Calculated properties

MoGa8In7Ag16Te16Se16 (space group No. 3); hybrid DFT (HSE06); calculated energy gap: 0.6 eV
NbLi7O6 (space group No. 146); hybrid DFT (HSE06); calculated energy gap: 5.5 eV
Na6MgS4O16 (space group No. 5); hybrid DFT (HSE06); calculated energy gap: 7.4 eV
AlScCa3SiS8 (space group No. 14); hybrid DFT (HSE06); calculated energy gap: 3.2 eV
Sr3(AsO4)2 (space group R-3m); hybrid DFT (HSE06); calculated energy gap: 6.2 eV
PtNi2Si6 (space group No. 71); DFT (LDA); calculated energy gap: 0.0 eV
Ru2YGe2 (space group No. 139); DFT (r2SCAN); calculated energy gap: 0.0 eV
gallium orthoniobate (space group No. 12); hybrid DFT (HSE06); calculated energy gap: 5.1 eV